Simulation summary

SnRh$_{3}$ (Pm-3m)
functional: PBEsol
room-temperature resistivity: 23.9 μΩ·cm

CrB-type ScSi
functional: PBEsol
remark: without LO-TO splitting
ω$_{max}$(Γ): 399 cm^-1

CuAg$_{3}$ (I4/mmm)
functional: TM
formation enthalpy: 0.08 eV per atom

half-Heusler PtHfGe, uniaxially strained by +1.2% along [001]
functional: optB88-vdW
calculated smallest direct gap: 0.936 eV

SiO$_{2}$ (P2$_{1}$/c), under biaxial strain of -0.75% in the (100) plane
functional: PBEsol
lowest ω$_{opt}$(Γ) (< 0 if imaginary): 19.72 cm^-1
mean high-frequency relative permittivity: 2.280
static refractive index n(0) averaged over directions: 1.510
observed: unstrained SiO2 (amorphous, fused silica): refractive index 1.55 (at 200 nm); unstrained SiO2 (phase not stated): electronic permittivity 2.3 (from n squared)

Ga$_{5}$As$_{4}$Sb (I-4m2)
functional: PBEsol
polycrystalline shear modulus in the Voigt-Reuss-Hill approximation: 39.70 GPa
Young's modulus (Voigt–Reuss–Hill average): 98.85 GPa
elastic stiffness c11: 125.2 GPa
elastic stiffness c12: 22.85 GPa
elastic stiffness c13: 46.08 GPa
elastic stiffness c33: 101.4 GPa

Al$_{2}$In$_{2}$PAs$_{3}$ (R3m), [1-100]–[11-20] shear strain: +1.12%
functional: LDA
strain energy: 0.375 meV/atom
shear stress τ: 0.437 GPa

AlCo$_{2}$Mn (Fm-3m)
functional: PBEsol
lowest ω$_{opt}$(Γ) (< 0 if imaginary): 246.1 cm^-1

In$_{2}$Ni (Fm-3m)
functional: MS2
formation enthalpy: -0.16 eV per atom

Ga$_{3}$Mo (Pm-3m)
functional: HSE06
formation enthalpy: 0.09 eV per atom

wurtz-stannite CdCu$_{2}$SiSe$_{4}$, uniaxially strained by +3% along [010]
functional: HSE06
cell parameter a: 7.949 Å
unit-cell parameter b: 7.071 Å
unit cell dimension c: 6.561 Å
theoretical density: 5.255 g/cm³
average nearest-neighbor distance ⟨d$_{NN}$⟩: 2.376 Å
distance from selenium to the closest atom in its first coordination shell: 2.296 Å

Zn$_{2}$Sc$_{6}$CO (Fm-3m)
functional: HSE06
Θ$_{D}$ (elastic): 576.0 K

MgTaPt2 (P4/mmm)
functional: PBEsol
formation enthalpy: -0.75 eV per atom

Ga$_{3}$Cu$_{2}$Sr (P6/mmm)
functional: HSE06
calculated band gap: 0.00 eV

SnZrO$_{4}$ (Pc)
functional: PET-OMat-S (machine-learned potential)
lowest ω$_{opt}$(Γ) (< 0 if imaginary): 130.6 cm^-1

PtLaAs (I4$_{1}$md), under biaxial strain of -1.5% in the (110) plane
functional: r2SCAN
cell parameter a: 4.246 Å
unit cell dimension c: 14.93 Å
theoretical density: 10.10 g/cm³
average nearest-neighbor distance ⟨d$_{NN}$⟩: 2.707 Å
distance from lanthanum to the closest atom in its first coordination shell: 3.204 Å
distance from lanthanum to the furthest atom in its first coordination sphere: 3.296 Å

Sn$_{2}$Rh (Fm-3m), under biaxial strain of -1% in the (001) plane
functional: r2SCAN+rVV10
electronic DOS in a window of about ±0.2 eV centered on the Fermi energy: 0.354 states/eV per atom
Fermi velocity averaged over the Fermi surface: 8.987 10⁵ m/s
strain energy: 2.070 meV/atom
avg. in-plane stress (+ = tension): -1.573 GPa

AgYSn2 (P4/mmm), on the lattice of MgYSn2
functional: PET-MAD-S 1.6 (machine-learned potential)
remark: without LO-TO splitting
ω$_{max}$(Γ): 170 cm^-1

Al$_{2}$Au$_{2}$Se$_{3}$Te (C2), external pressure of 2 GPa
functional: DD-r2SCANH
calculated smallest direct gap: 2.296 eV

GaCoGe (P4/nmm)
functional: WC
electronic DOS in a window of about ±0.4 eV centered on the Fermi energy: 0.471 states/eV per atom
spin polarization ratio near the Fermi energy: 6.64 %
largest on-site spin moment: 0.533 μ_B

CdSbO$_{2}$I (P2$_{1}$/m)
functional: r2SCAN0
calculated smallest direct gap: 3.925 eV

Ta$_{2}$SrBa$_{3}$O$_{9}$ (P-3m1), under biaxial strain of +2.4% in the (10-10) plane
functional: HISS
calculated band gap: 5.72 eV

2H-WS$_{2}$ (P6$_{3}$/mmc), [0001]–[1-100] shear strain: +6.75%
functional: r2SCAN+D3(BJ)
lowest ω$_{opt}$(Γ) (< 0 if imaginary): 17.22 cm^-1

FeMn$_{2}$Si (F-43m)
functional: PBEsol
remark: not the ground state; doubtful
atomic volume: 10.6 Å3/atom

Cu$_{2}$ScLuO$_{2}$Te$_{2}$ (P4mm)
functional: r2SCAN
formation enthalpy: -1.89 eV per atom

CoCsSe$_{2}$ (C2/m)
functional: PBEsol+DMFT
calculated band gap: 0.62 eV

AlIn$_{2}$NAs$_{2}$ (I-4m2)
functional: PBEsol
lowest ω$_{opt}$(Γ) (< 0 if imaginary): 59.98 cm^-1

Ir$_{4}$ScY$_{3}$ (P4/mmm)
functional: PET-OMat-S (machine-learned potential)
elastic stiffness c44: 58.11 GPa
VRH Poisson's ratio: 0.338
polycrystalline longitudinal elastic wave velocity v$_{l}$: 4.168 km/s
v$_{t}$ (polycrystal): 2.061 km/s
Θ$_{D}$ (elastic): 256.7 K

Zn$_{2}$BeSe$_{2}$Te (P3m1)
functional: MS2
atomic volume: 22.4 Å3/atom

AlLaLi$_{2}$O$_{4}$ (I-42m), under biaxial strain of +1.6% in the (110) plane
functional: HSE06+BSE
remark: doubtful
exciton binding energy (lowest direct state): 0.980 eV
lowest optically allowed excitonic transition energy: 5.785 eV
index of refraction n at a wavelength of 589 nm accounting for electron-hole attraction: 1.965

RbFeIrAs2 (I-4m2)
functional: r2SCAN
theoretical density: 7.307 g/cm³
average nearest-neighbor distance ⟨d$_{NN}$⟩: 2.639 Å
mean Ir–neighbor distance (4 nearest neighbors): 2.419 Å
mean Fe–neighbor distance (4 nearest neighbors): 2.419 Å

ZnCu$_{3}$W$_{2}$ (P4/mmm)
functional: PBEsol
remark: doubtful: two programs disagree under PBEsol
direction-averaged ρλ: 8.622 10⁻¹⁶ Ω m²
ρ$_{0}$ × λ (∥ c): 15.90 10⁻¹⁶ Ω m²